Relaxed structures from a DFT study of Ni on Ga's site at the P core of the 90° Shockley partial in GaP (F-43m)

They can include metastable forms and reference structures, such as a clean host or a free molecule. Learned potentials proposed many of the starting structures, and made any amorphous part.

The defect in the dipole's cell (Ga287NiP288, charge -1), relaxed in r2SCAN:
576
Lattice="18.8726 -18.9398 0.0166 21.1277 18.9398 -0.0294 0 0 15.4207" pbc="T T T"
Ga 21.838 -15.377 0.012
P 15.055 -13.032 0.011
P 21.745 -13.012 0.008
Ga 17.288 -12.231 0.01
P 10.555 -9.869 0.02
P 17.271 -9.863 0.008
Ga 19.504 -9.073 0.005
P 19.551 -6.707 0.005
P 26.175 -6.7 0
Ga 8.266 -5.876 0.016
Ga 21.782 -5.911 0
Ga 28.391 -5.927 0.016
P 34.84 -3.662 0.002
P 28.484 -3.558 0.011
P 8.176 -3.514 0.013
P 21.916 -3.546 -0.003
Ga 3.653 -2.752 0.014
Ga 17.504 -2.757 0
P 17.842 -0.408 0
Ga 1.041 0.397 0.015
Ga 7.589 0.393 0.048
P 34.05 2.674 0
P 20.336 2.758 -0.004
P 13.811 2.887 -0.009
Ga 36.267 3.54 -0.015
Ga 16.003 3.607 0
Ga 22.576 3.562 -0.007
P 16.072 5.949 0.006
P 22.682 5.923 -0.002
P 29.417 5.863 0.033
Ga 18.278 6.719 -0.002
Ga 24.922 6.706 0.003
Ga 31.663 6.669 -0.003
P 11.666 9.055 -0.013
P 18.296 9.071 0.003
P 24.954 9.073 -0.001
Ga 13.874 9.82 0.025
Ga 20.505 9.867 -0.005
Ga 27.191 9.867 0.011
P 20.464 12.226 -0.009
P 27.164 12.237 -0.005
Ga 16.05 12.939 -0.002
Ga 22.678 13.021 -0.012
P 22.565 15.381 -0.021
Ga 18.122 16.147 -0.021
P 3.292 -0.398 0.068
Ga 29.397 3.463 0.064
P 13.848 12.166 0.066
Ga 30.698 -2.771 0.199
Ga 13.39 0.586 0.232
P 31.341 -0.457 0.632
Ga 11.164 0.584 1.292
P 33.344 -0.606 1.673
P 11.776 -3.429 1.788
P 10.55 2.831 1.824
P 16.306 -16.177 1.931
Ga 18.524 -15.376 1.938
P 18.419 -13.016 1.935
P 25.038 -12.978 1.913
Ga 13.902 -12.261 1.939
Ga 20.638 -12.226 1.933
P 13.907 -9.871 1.934
P 20.612 -9.863 1.931
P 27.219 -9.853 1.913
Ga 16.152 -9.072 1.938
Ga 22.827 -9.066 1.93
Ga 29.439 -9.128 1.925
P 29.434 -6.792 1.931
P 16.199 -6.698 1.94
P 22.864 -6.707 1.927
P 9.452 -6.632 1.939
Ga 18.448 -5.914 1.934
Ga 25.082 -5.927 1.923
Ga 11.712 -5.817 1.873
P 25.186 -3.566 1.917
P 4.824 -3.526 1.949
P 18.582 -3.549 1.937
Ga 33.758 -2.916 1.939
Ga 27.403 -2.804 1.925
Ga 14.129 -2.698 1.903
Ga 20.833 -2.747 1.921
P 21.159 -0.394 1.905
P 27.742 -0.449 1.864
Ga 23.427 0.407 1.854
Ga 37.732 0.402 1.885
P 4.066 2.766 1.921
P 17.041 2.759 1.927
P 23.692 2.762 1.914
Ga 32.815 3.416 1.924
Ga 25.969 3.526 1.923
Ga 6.236 3.613 1.889
Ga 19.256 3.554 1.927
Ga 12.713 3.671 1.897
P 32.786 5.828 1.918
P 19.36 5.915 1.927
P 26.05 5.901 1.927
P 12.76 5.999 1.923
Ga 8.365 6.747 1.872
Ga 14.976 6.718 1.932
Ga 21.579 6.715 1.926
P 14.982 9.061 1.948
P 21.613 9.079 1.925
P 28.332 9.069 1.939
Ga 17.188 9.84 1.933
Ga 23.839 9.875 1.925
P 17.151 12.19 1.934
P 23.811 12.241 1.92
Ga 19.344 13.001 1.92
Ga 26.04 13.049 1.924
P 19.234 15.359 1.908
Ga 21.423 16.17 1.904
P 21.093 18.529 1.903
Ga 9.439 -9.031 1.951
Ga 31.622 -6.019 2.026
Ga 7.057 -2.682 1.98
P 14.641 -0.383 1.977
Ga 4.442 0.408 1.979
Ga 16.84 0.394 1.951
Ga 28.308 6.675 1.964
P 6.73 -0.326 2.099
P 30.475 2.666 2.057
P 31.582 -3.676 2.151
Ga 29.93 0.346 2.329
P 11.317 -0.348 3.522
Ga 26.625 0.389 3.737
Ga 34.301 0.38 3.705
Ga 26.116 -9.107 3.846
P 12.817 -6.633 3.834
P 28.338 -3.758 3.846
P 21.906 -3.553 3.849
Ga 24.134 -2.761 3.841
Ga 10.759 -2.642 3.769
P 24.412 -0.404 3.818
P 36.599 -0.415 3.769
Ga 1.061 0.403 3.839
P 34.04 2.732 3.835
P 13.741 2.765 3.813
P 7.277 2.89 3.838
Ga 15.949 3.543 3.849
Ga 36.286 3.545 3.825
Ga 22.587 3.558 3.844
Ga 9.475 3.659 3.768
P 22.694 5.925 3.849
P 9.463 5.999 3.794
Ga 11.668 6.749 3.848
P 24.975 9.093 3.849
P 20.457 12.215 3.847
P 27.219 12.295 3.847
Ga 22.669 13.013 3.844
P 22.552 15.372 3.834
Ga 18.124 16.17 3.827
P 19.639 -16.175 3.864
Ga 21.846 -15.378 3.868
P 15.062 -13.028 3.863
P 21.74 -13.02 3.861
Ga 17.295 -12.232 3.862
Ga 23.944 -12.227 3.855
P 10.559 -9.867 3.874
P 17.277 -9.866 3.861
P 23.908 -9.874 3.855
Ga 19.507 -9.076 3.858
Ga 12.793 -9.028 3.854
P 26.121 -6.767 3.853
P 19.553 -6.712 3.857
Ga 28.341 -6.077 3.859
Ga 15.085 -5.874 3.866
Ga 21.779 -5.914 3.853
Ga 8.339 -5.77 3.873
P 34.845 -3.627 3.879
P 15.187 -3.503 3.874
P 8.359 -3.356 3.875
Ga 3.632 -2.762 3.865
Ga 17.481 -2.74 3.863
P 3.292 -0.403 3.862
P 17.837 -0.392 3.913
Ga 13.53 0.386 3.887
Ga 20.094 0.401 3.864
P 27.075 2.722 3.87
P 20.347 2.759 3.851
P 16.043 5.905 3.858
P 29.422 5.862 3.92
Ga 18.256 6.69 3.854
Ga 24.935 6.718 3.85
Ga 31.676 6.673 3.853
P 18.285 9.047 3.855
P 11.662 9.085 3.853
Ga 13.881 9.816 3.878
Ga 20.494 9.854 3.852
Ga 27.217 9.906 3.858
P 13.862 12.154 3.912
Ga 16.049 12.959 3.865
Ga 29.405 3.469 3.978
Ga 30.455 -2.906 4.095
Ga 7.723 0.583 4.099
P 29.888 -0.605 4.631
Ga 9.945 0.577 5.163
P 27.815 -0.596 5.513
P 33.429 -0.464 5.689
Ga 37.726 0.399 5.704
P 10.517 2.825 5.679
Ga 12.72 3.577 5.748
Ga 8.368 6.736 5.738
P 21.115 18.54 5.738
P 16.292 -16.179 5.788
Ga 18.518 -15.383 5.792
P 18.414 -13.02 5.793
P 25.035 -12.979 5.796
Ga 13.942 -12.219 5.791
Ga 20.634 -12.232 5.791
P 20.605 -9.869 5.789
P 27.219 -9.859 5.775
P 13.925 -9.843 5.78
Ga 16.167 -9.062 5.787
Ga 22.82 -9.076 5.782
Ga 29.434 -9.114 5.801
Ga 9.441 -9.031 5.802
P 29.432 -6.777 5.808
P 16.211 -6.696 5.781
P 22.85 -6.72 5.784
P 9.451 -6.634 5.799
Ga 25.067 -5.957 5.781
Ga 18.457 -5.914 5.784
Ga 11.71 -5.818 5.781
P 4.8 -3.552 5.787
P 18.591 -3.553 5.78
P 25.144 -3.603 5.78
P 11.764 -3.426 5.779
Ga 27.354 -2.903 5.758
Ga 20.84 -2.752 5.779
Ga 33.735 -2.83 5.786
Ga 7.019 -2.696 5.785
Ga 14.089 -2.678 5.823
P 21.167 -0.4 5.785
Ga 4.283 0.399 5.823
Ga 16.69 0.402 5.834
Ga 23.399 0.417 5.764
P 4.057 2.768 5.785
P 17.021 2.756 5.782
P 23.682 2.771 5.778
Ga 19.249 3.542 5.775
Ga 32.916 3.536 5.804
Ga 6.237 3.612 5.788
Ga 25.948 3.554 5.772
P 12.748 5.934 5.762
P 19.356 5.907 5.78
P 26.042 5.921 5.784
P 32.838 5.907 5.783
Ga 14.958 6.697 5.786
Ga 21.577 6.706 5.776
Ga 28.296 6.706 5.818
P 14.975 9.047 5.803
P 21.61 9.07 5.778
P 28.328 9.088 5.793
Ga 17.185 9.825 5.782
Ga 23.836 9.864 5.776
P 17.156 12.175 5.78
P 23.803 12.228 5.771
Ga 19.345 13.006 5.772
Ga 26.03 13.029 5.77
P 19.235 15.368 5.758
Ga 21.427 16.177 5.761
Ga 31.638 -6.038 5.86
P 31.607 -3.7 5.944
P 6.475 -0.381 5.857
P 14.393 -0.325 5.942
P 30.68 2.702 5.925
Ga 31.288 0.402 6.223
P 9.792 -0.373 7.372
Ga 10.404 -2.666 7.617
P 24.557 -0.402 7.632
Ga 26.865 0.393 7.584
Ga 34.529 0.37 7.577
Ga 9.49 3.629 7.624
P 19.629 -16.177 7.726
Ga 21.836 -15.378 7.725
P 15.066 -13.017 7.725
P 21.742 -13.015 7.72
Ga 17.298 -12.225 7.724
Ga 23.94 -12.188 7.712
P 10.559 -9.86 7.733
P 17.275 -9.857 7.72
P 23.92 -9.838 7.711
Ga 12.801 -9.052 7.713
Ga 19.507 -9.071 7.718
Ga 26.137 -9.068 7.702
P 12.844 -6.673 7.69
P 19.55 -6.706 7.717
P 26.163 -6.713 7.711
Ga 28.38 -5.954 7.729
Ga 8.266 -5.876 7.728
Ga 15.105 -5.901 7.712
Ga 21.78 -5.912 7.714
P 34.838 -3.653 7.696
P 28.445 -3.589 7.724
P 8.177 -3.515 7.725
P 15.235 -3.54 7.707
P 21.909 -3.547 7.712
Ga 3.653 -2.752 7.726
Ga 17.507 -2.756 7.712
Ga 24.142 -2.749 7.705
P 17.845 -0.407 7.713
P 36.735 -0.425 7.663
Ga 1.036 0.398 7.734
Ga 20.08 0.401 7.698
P 27.11 2.742 7.674
P 34.069 2.711 7.72
P 7.329 2.778 7.694
P 20.336 2.758 7.706
P 13.81 2.887 7.702
Ga 16.002 3.607 7.709
Ga 22.576 3.561 7.703
Ga 36.294 3.557 7.704
P 22.682 5.922 7.708
P 29.426 5.873 7.741
P 9.459 5.971 7.66
P 16.07 5.951 7.714
Ga 11.67 6.715 7.688
Ga 18.278 6.717 7.708
Ga 24.922 6.707 7.712
Ga 31.676 6.684 7.715
P 11.666 9.054 7.7
P 18.296 9.069 7.711
P 24.955 9.074 7.709
Ga 13.876 9.815 7.735
Ga 20.504 9.867 7.705
Ga 27.192 9.866 7.723
P 20.464 12.227 7.701
P 27.165 12.237 7.706
Ga 16.05 12.94 7.701
Ga 22.678 13.022 7.699
P 22.565 15.383 7.691
Ga 18.124 16.148 7.689
P 3.288 -0.398 7.782
Ga 7.589 0.393 7.759
Ga 29.417 3.485 7.797
P 13.852 12.16 7.775
Ga 30.666 -2.89 7.932
Ga 13.391 0.586 7.943
P 31.263 -0.598 8.448
Ga 11.164 0.584 9.003
P 33.321 -0.612 9.35
P 11.775 -3.429 9.5
P 10.55 2.83 9.534
P 25.038 -12.978 9.624
Ga 20.637 -12.226 9.647
P 13.907 -9.872 9.647
P 20.612 -9.864 9.643
P 27.218 -9.854 9.626
Ga 16.152 -9.073 9.65
Ga 22.827 -9.066 9.642
Ga 29.438 -9.13 9.64
P 29.435 -6.794 9.646
P 22.865 -6.707 9.64
Ga 18.448 -5.914 9.647
Ga 25.083 -5.927 9.637
Ga 11.712 -5.818 9.587
P 25.186 -3.566 9.633
Ga 33.757 -2.932 9.635
Ga 27.403 -2.802 9.648
Ga 14.129 -2.699 9.615
Ga 20.834 -2.747 9.638
P 21.164 -0.395 9.622
P 27.73 -0.447 9.573
Ga 23.435 0.406 9.577
Ga 37.719 0.4 9.624
P 4.066 2.766 9.633
P 17.041 2.76 9.636
P 23.696 2.761 9.619
Ga 25.973 3.527 9.626
Ga 6.237 3.613 9.601
Ga 19.256 3.554 9.637
Ga 12.713 3.67 9.608
P 32.786 5.828 9.636
P 19.359 5.915 9.636
P 26.05 5.901 9.633
P 12.76 5.998 9.634
Ga 8.365 6.746 9.584
Ga 14.976 6.717 9.643
Ga 21.579 6.715 9.636
P 21.612 9.079 9.635
Ga 17.188 9.838 9.639
Ga 23.838 9.875 9.636
P 17.15 12.188 9.637
P 23.81 12.241 9.63
Ga 19.344 13.001 9.63
Ga 26.04 13.048 9.635
P 19.232 15.359 9.619
Ga 21.421 16.17 9.617
P 21.085 18.529 9.625
P 16.303 -16.179 9.657
Ga 18.523 -15.377 9.656
P 18.417 -13.017 9.651
Ga 13.902 -12.262 9.655
Ga 9.439 -9.033 9.667
P 16.199 -6.698 9.652
P 9.452 -6.634 9.652
Ga 31.633 -6.049 9.748
P 4.824 -3.526 9.66
P 18.583 -3.549 9.651
Ga 7.057 -2.682 9.691
P 14.641 -0.383 9.688
Ga 4.443 0.409 9.691
Ga 16.84 0.395 9.663
Ga 32.819 3.417 9.654
Ga 28.31 6.668 9.681
P 14.982 9.059 9.659
P 28.333 9.064 9.651
P 6.731 -0.327 9.81
P 30.474 2.68 9.775
P 31.595 -3.714 9.881
Ga 29.885 0.386 10.083
P 11.318 -0.349 11.232
P 12.814 -6.64 11.547
Ga 10.758 -2.642 11.479
P 24.435 -0.404 11.54
P 36.553 -0.428 11.494
Ga 34.202 0.318 11.483
Ga 26.657 0.391 11.475
P 13.742 2.765 11.524
P 7.278 2.89 11.549
Ga 36.257 3.521 11.548
Ga 9.475 3.658 11.479
P 9.463 5.998 11.505
P 22.551 15.371 11.545
Ga 18.119 16.166 11.54
P 19.642 -16.175 11.578
Ga 21.848 -15.375 11.58
P 15.046 -13.048 11.578
P 21.743 -13.016 11.573
Ga 17.283 -12.243 11.577
Ga 23.948 -12.22 11.566
P 10.555 -9.881 11.588
P 17.271 -9.874 11.573
P 23.915 -9.865 11.567
Ga 19.504 -9.08 11.571
Ga 26.125 -9.091 11.558
Ga 12.787 -9.037 11.569
P 19.553 -6.715 11.569
P 26.139 -6.746 11.564
Ga 28.36 -6.041 11.573
Ga 15.082 -5.878 11.578
Ga 21.781 -5.913 11.567
Ga 8.338 -5.771 11.584
P 28.386 -3.71 11.561
P 21.912 -3.552 11.563
P 34.845 -3.641 11.579
P 15.185 -3.506 11.585
P 8.359 -3.356 11.586
Ga 3.631 -2.762 11.576
Ga 24.142 -2.759 11.561
Ga 17.479 -2.741 11.575
P 3.293 -0.404 11.573
P 17.837 -0.392 11.624
Ga 1.063 0.402 11.553
Ga 13.53 0.386 11.597
Ga 20.094 0.401 11.577
P 27.062 2.729 11.574
P 34.009 2.684 11.565
P 20.348 2.759 11.56
Ga 15.95 3.544 11.559
Ga 22.589 3.557 11.552
P 29.415 5.841 11.632
P 16.043 5.905 11.569
P 22.694 5.925 11.558
Ga 11.668 6.747 11.559
Ga 18.256 6.691 11.563
Ga 24.935 6.716 11.56
Ga 31.664 6.653 11.577
P 18.284 9.048 11.565
P 11.662 9.082 11.566
P 24.975 9.092 11.559
Ga 13.883 9.806 11.595
Ga 20.493 9.853 11.562
Ga 27.217 9.904 11.569
P 13.867 12.141 11.636
P 20.456 12.214 11.557
P 27.219 12.293 11.557
Ga 16.051 12.951 11.57
Ga 22.668 13.011 11.555
Ga 29.395 3.437 11.744
Ga 30.506 -2.829 11.815
Ga 7.725 0.582 11.809
P 30.087 -0.469 12.344
Ga 9.946 0.577 12.873
P 27.943 -0.536 13.225
P 33.259 -0.555 13.437
Ga 37.715 0.389 13.412
P 10.518 2.825 13.39
Ga 8.369 6.738 13.448
P 21.11 18.538 13.444
P 16.288 -16.188 13.499
Ga 18.512 -15.385 13.502
P 18.412 -13.022 13.504
P 25.037 -12.977 13.506
Ga 13.9 -12.267 13.504
Ga 20.634 -12.23 13.501
P 13.907 -9.877 13.491
P 20.609 -9.866 13.499
P 27.22 -9.855 13.485
Ga 16.151 -9.08 13.497
Ga 22.825 -9.066 13.492
Ga 29.433 -9.109 13.51
Ga 9.439 -9.035 13.512
P 29.432 -6.771 13.518
P 16.204 -6.709 13.492
P 22.865 -6.708 13.494
P 9.45 -6.637 13.509
Ga 18.451 -5.921 13.494
Ga 25.085 -5.931 13.492
Ga 11.708 -5.82 13.492
P 4.8 -3.553 13.496
P 18.589 -3.558 13.49
P 25.188 -3.574 13.49
P 11.763 -3.428 13.489
Ga 33.757 -2.85 13.5
Ga 20.838 -2.754 13.49
Ga 27.408 -2.841 13.471
Ga 7.019 -2.696 13.494
Ga 14.087 -2.679 13.534
P 21.17 -0.402 13.496
Ga 4.287 0.399 13.532
Ga 16.688 0.402 13.544
Ga 23.406 0.415 13.478
P 4.06 2.769 13.495
P 17.022 2.756 13.492
P 23.677 2.769 13.488
Ga 32.805 3.4 13.525
Ga 19.25 3.544 13.485
Ga 6.239 3.614 13.498
Ga 12.721 3.577 13.458
Ga 25.94 3.552 13.484
P 32.79 5.821 13.496
P 12.749 5.933 13.473
P 19.355 5.908 13.49
P 26.04 5.92 13.495
Ga 14.96 6.695 13.499
Ga 21.578 6.705 13.486
Ga 28.296 6.7 13.53
P 14.976 9.043 13.519
P 21.61 9.069 13.488
P 28.326 9.084 13.503
Ga 17.185 9.826 13.493
Ga 23.836 9.862 13.487
P 17.154 12.175 13.492
P 23.802 12.227 13.481
Ga 19.344 13.003 13.483
Ga 26.029 13.028 13.48
P 19.233 15.363 13.469
Ga 21.424 16.175 13.47
Ga 31.633 -6.028 13.573
P 6.477 -0.381 13.567
P 31.613 -3.694 13.66
P 14.391 -0.326 13.652
P 30.546 2.491 13.662
Ni 31.298 0.384 13.921
P 9.793 -0.372 15.082
Ga 10.404 -2.666 15.327
P 24.574 -0.399 15.342
Ga 34.479 0.321 15.264
Ga 26.896 0.398 15.283
Ga 9.491 3.629 15.334
P 19.632 -16.177 15.431
Ga 23.942 -12.184 15.421
P 23.925 -9.832 15.421
Ga 12.796 -9.06 15.42
Ga 26.142 -9.057 15.411
P 12.842 -6.679 15.398
Ga 15.102 -5.904 15.421
P 15.233 -3.543 15.416
Ga 24.151 -2.743 15.407
P 36.718 -0.432 15.358
Ga 20.076 0.402 15.404
P 27.089 2.746 15.395
P 7.33 2.778 15.404
P 9.459 5.972 15.369
Ga 11.67 6.716 15.397
